First-principles data

Task: estimate the DFT (PBEsol) result for a (010) film of Ca3Pd (approximately 10 Å thick, with Ba on the outermost Ca sites).
Answer: mean nearest-neighbor separation 2.935 angstrom, thickness between the outermost atoms 8.842 angstrom and distance from a substituted site to the nearest host atom in the film 3.056 angstrom

Task: estimate the r2SCAN meta-GGA result for Ca2Co2SiN in Immm.
Answer: lattice constant a 3.738 angstrom, lattice constant b 6.013 angstrom, lattice constant c 8.795 angstrom, D_calc 4.034 g cm⁻³, mean nearest-neighbor separation 2.078 angstrom and Si–neighbour distance averaged over the 4 closest atoms 2.256 angstrom

Q: What does HSE06 hybrid DFT give for MgYScPd3 in I4/mmm?
A: The near-Fermi-level density of states (DOS, window half-width ≈ 0.4 eV) is 0.408 states/eV per atom, the G_VRH is 34.26 GPa, the polycrystalline Young's modulus (Hill) is 92.08 GPa, the Poisson's ratio ν_H in the Hill approximation is 0.344, the longitudinal sound velocity v_l (polycrystalline) is 4.505 km/s and the transverse wave speed c_T in a polycrystalline solid is 2.196 km/s.

Task: estimate the r2SCAN meta-GGA result for Ti2CoIn in C2/m.
Answer: ΔH_f -0.26 eV atom⁻¹

Task: estimate the DFT (PBEsol) result for TaNb3As2P2 in Cm.
Answer: G_VRH 105.3 GPa, polycrystalline Young's modulus (Hill) 267.3 GPa, Poisson's ratio ν_H in the Hill approximation 0.269, longitudinal sound velocity v_l (polycrystalline) 6.246 km/s, transverse wave speed c_T in a polycrystalline solid 3.512 km/s and Debye temperature from elastic constants 458.7 K

Task: estimate the HSE06 hybrid DFT result for Y3Pd2 (100) in P4/mbm (t_film = 3.8 Å).
Answer: calculated VBM–CBM gap 0.00 eV

Task: estimate the HSE06 hybrid DFT result for ScHfTi2Sb2 in I4mm.
Answer: near-Fermi-level density of states (DOS, window half-width ≈ 0.2 eV) 0.551 states/eV per atom

Q: What does PET-OMAD-S (machine-learned potential) give for Sc2AlP3 in C222?
A: The bulk modulus B_0 is 73 GPa.

Q: What does r2SCAN+D3(BJ)-ATM give for the (010) surface of NbCuSn in Pnma (3.9 Å film)?
A: The near-Fermi-level density of states (DOS, window half-width ≈ 0.2 eV) is 0.630 states/eV per atom.

Q: What does DFT-LDA give for a neutral Mg vacancy in MgZnO2 in Pmc21 (32-atom cell)?
A: The total magnetic moment per cell is 2 μ_B and the highest spin moment of any atom is 0.365 μ_B.

Q: What does DFT (PBEsol) give for F substituting for O (4-fold site) in Ba3Fe2O5Br2 in I213 (1 in 10) (remark: not the ground state)?
A: The total magnetic moment per cell is 19 μ_B and the highest spin moment of any atom is 3.524 μ_B.

Task: estimate the HISS result for Sc substituting for Hf in Hf4Co7Ge6 in Im-3m (1 in 8).
Answer: near-Fermi-level density of states (DOS, window half-width ≈ 0.4 eV) 0.405 states/eV per atom

Task: estimate the vdW-DF-cx result for Zr8Zn3CdO2 in P1 (remark: doubtful: it includes the strain energy of another functional's geometry).
Answer: alloy formation enthalpy from the C2/m parent compounds Zr4Zn2O and Zr4Cd2O 13.86 meV/atom

Task: estimate the DFT (PBEsol) result for MgTa2O6 in C2/m.
Answer: G_VRH 47.39 GPa, polycrystalline Young's modulus (Hill) 125.4 GPa, maximum phonon frequency at Γ (simulation cell) 853.1 cm⁻¹, Poisson's ratio ν_H in the Hill approximation 0.323, longitudinal sound velocity v_l (polycrystalline) 5.019 km/s and transverse wave speed c_T in a polycrystalline solid 2.564 km/s

Task: estimate the rVV10 result for SnGeS2Se2 in P21/m.
Answer: G_VRH 18.36 GPa, polycrystalline Young's modulus (Hill) 47.33 GPa and Poisson's ratio ν_H in the Hill approximation 0.289

Task: estimate the DFT (PBEsol) result for a neutral Zn-on-Ti antisite defect (Zn(Ti)) in Ti2ZnAl3 in P6_3/mmc (calculated in a cell of 36 atoms).
Answer: near-Fermi-level density of states (DOS, window half-width ≈ 0.4 eV) 0.625 states/eV per atom